formula & space group & case & theory & remark & formation energy relative to that of P's most stable site (extreme Co-rich limit, where a native defect costs no energy) [eV] & formation energy relative to that of P's most stable site (extreme Si-rich limit, where a native defect costs no energy) [eV] & formation energy relative to that of P's most stable site (chemical potentials midway between their two extremes) [eV] \\
\hline
CoSi2 & Fm-3m & added P atom, having taken the site of one Co, which it pushed off & r2SCAN & not checked against measurements; a host atom left its site as it relaxed; probably only metastable against splitting into two defects & 1.41 & 1.33 & 1.18 \\